First-principles data

* tetragonal Pm2Ag (P4/mmm), (001) slab: r2SCAN surface energy 0.91 J/m²
* rhombohedral HgZnTeS (R3m), (01-18) slab: r2SCAN surface energy 0.05 J/m²
* Ti4V3Mn5 (Amm2), (010) surface: r2SCAN surface energy 2.39 J/m²
* defect chalcopyrite CdAl2Se4 (I-4), (121) surface: r2SCAN+rVV10 surface energy 0.69 J/m²
* orthorhombic VO (vanadium monoxide) (Pmmn), (121) slab: r2SCAN surface energy 1.94 J/m²
* R-phase bismuth ferrite, (01-12) slab: r2SCAN surface energy 0.69 J/m²
* cubic BaOs4Sb12 (Im-3), (301) slab: r2SCAN surface energy 1.02 J/m²
* Zr4CuAl (P-6m2), (11-21) surface: r2SCAN surface energy 1.81 J/m²
* hexagonal ScCuGe (P-62m), (21-31) slab: r2SCAN surface energy 1.60 J/m²
* hexagonal CsHoTe2 (P63/mmc), (0001) slab: r2SCAN+rVV10 surface energy 0.47 J/m²
* rhombohedral Ca2InTaO6 (R3), (2-1-16) slab: r2SCAN surface energy 1.41 J/m²
* rhombohedral Pt3Te2 (R32), (11-20) slab: r2SCAN surface energy 0.78 J/m²
* AgGaCr4S8 (F-43m), (110) surface: r2SCAN surface energy 0.90 J/m²
* cubic Ba2SrSeO6 (Fm-3m), (331) slab: r2SCAN surface energy 1.00 J/m²
* rhombohedral As3Se2 (R-3m), (11-23) slab: r2SCAN+rVV10 (remark: perhaps lowered by a distortion) surface energy 0.26 J/m²
* rhombohedral Sc2(CN2)3 (scandium carbodiimide) (R-3c), (11-20) slab: r2SCAN surface energy 0.67 J/m²
* Ba3Zn2Ga4 (P-6m2), (0001) surface: r2SCAN+rVV10 surface energy 0.85 J/m²
* trigonal Ba3CaIr2O9 (P-3m1), (0001) slab: r2SCAN surface energy 1.21 J/m²
* hexagonal LaCo2Ga9 (P6/mmm), (20-21) slab, spin-paired calculation: PBEsol surface energy 0.96 J/m²
* monoclinic GaPSe2S2 (C2), (10-1) slab: r2SCAN+rVV10 surface energy 0.47 J/m²
* tetragonal Ba2OTe (P4/nmm), (110) slab: r2SCAN surface energy 0.26 J/m²
* tetragonal Ti3O4 (I4/mmm), (100) slab: r2SCAN surface energy 1.08 J/m²
* rhombohedral K4BeP2 (R-3m), (10-11) slab: r2SCAN+rVV10 surface energy 0.30 J/m²
* orthorhombic Ag2HgSiSe2S2 (Pmn21), (120) slab: r2SCAN surface energy 0.19 J/m²